First-principles data

Formula & Symmetry & System & Method & Result \\
\hline
GaBeAsTe (1 1 0) & I212121, orthorhombic & - & DFT-r2SCAN & surface energy per unit area 0.65 J m-2 \\
Sn9Nb5Se19 & Amm2 & no spin & r2SCAN+rVV10 & average volume per atom 24.1 Å^3/atom \\